Simulation summary

Q: What does HSE06 on r²SCAN+rVV10 geometries give for the α-PbO$_2$-type polymorph of TiO$_2$ with 2 substitutional In (Ti site) and 1 O vacancy per 16 TiO$_2$ units (fully optimized lattice, most stable atomic arrangement found) (remark: the same calculation in r2SCAN+rVV10 missed its lab check; the rutile cell can't hold a distortion that may lower it; these methods wrongly put other TiO2 phases below rutile; the α-PbO2-type cell's phonons weren't tested)?
A: The ΔE$_{tot}$ w.r.t. the rutile-type phase is 15.9 meV per formula unit.

Q: What does DFT (PBEsol) give for (In, P) co-doped TiO$_2$ in the α-PbO$_2$ structure (1 In and 1 P on Ti sites per 16 f.u.) (fully optimized lattice, most stable atomic arrangement found) (remark: the same calculation in r2SCAN+rVV10 missed its lab check; these methods wrongly put other TiO2 phases below rutile; the α-PbO2-type cell's phonons weren't tested)?
A: The ΔE$_{tot}$ w.r.t. the rutile-type phase is -21.1 meV per formula unit.

Task: estimate the DFT (PBEsol) result for Zn-doped anatase TiO$_2$ (1 Zn substituting for Ti and 1 interstitial Zn per 16 formula units) (fully optimized lattice, most stable atomic arrangement found) (remark: the same calculation in r2SCAN+rVV10 missed its lab check; the rutile cell can't hold a distortion that may lower it; these methods wrongly put other TiO2 phases below rutile).
Answer: ΔE$_{tot}$ w.r.t. the rutile-type phase -40.5 meV per formula unit